DFT results

- Ag$_2$ZnIn in I4/mmm, No. 139, (100) facet, 6.2 Å slab: r2SCAN meta-GGA surface energy σ 0.9 J m⁻²
- Cu3SbSe4 in I-42m, Ag substituting for Sb, 1 in 4: r2SCAN meta-GGA electronic DOS in a window of about ±0.4 eV centered on the Fermi energy 0.457 states/eV per atom
- Cs2LiIrBr6 in P-3m1, Se substituting for Br, 1 in 18: GGA-PBEsol ΔE$_{sub}$ 1.8 eV
- BaSrO4 in Pmmm: HSE06 hybrid DFT (remark: doubtful: two programs disagree under PBEsol) enthalpy of mixing ΔH$_{mix}$ from the Immm end members SrO$_2$ and BaO$_2$ 31.23 meV/atom
- BaLuAuTe3 in Cmcm: SevenNet-l3i5 (machine-learned potential) K$_0$ 33 GPa
- PbBAsO5 in P31, neutral B interstitial, 24-atom cell, from the pure elements: WC (remark: doubtful: it includes the strain energy of another functional's geometry) ΔE$_f$ -1.5 eV
- V$_2$RhC in R3m, No. 160, (11-20) facet, 5.7 Å slab: r2SCAN meta-GGA surface energy σ 3.0 J m⁻²
- RbMo3S3 in P63/m, K substituting for Rb, 1 in 4: HSE12s (remark: doubtful: the cell isn't fully relaxed) computed energy gap between occupied and unoccupied states 0.059 eV
- tetragonal yttrium disilicide: PBEsol+SOC electronic DOS in a window of about ±0.4 eV centered on the Fermi energy 0.445 states/eV per atom
- MgLa2Al in Fm-3m, (110) surface, 10.8 Å film: r2SCAN meta-GGA work function Φ 3.0 eV
- CaLa$_2$Pt$_2$PdSn$_3$ in Amm2, No. 38, (010) facet, 13.1 Å slab: r2SCAN meta-GGA mean nearest-neighbour (NN) spacing 2.855 Å, z$_{max}$ − z$_{min}$ of the slab's atomic positions 11.68 Å, shortest nearest-neighbor distance 2.723 Å
- HfTa$_2$AlC$_2$ in P6$_3$/mmc, No. 194: MACE-MPA-0 (machine-learned potential) elastic stiffness coefficient c$_{44}$ 148.9 GPa, Poisson's ratio (Voigt–Reuss–Hill average) 0.243